At the HISS level, the P_Al defect in AlN (μ_tot(q = 0) = 0 μB, μ_tot(q = -1) = 1 μB) (remark: one charge is never the lowest (negative U); the carrier changes its orbital on the way; such barriers missed their lab check, and real ones can be far lower) shows a nonradiative electron capture barrier in the Marcus approximation, charge state 0 before capture of 0.08 eV.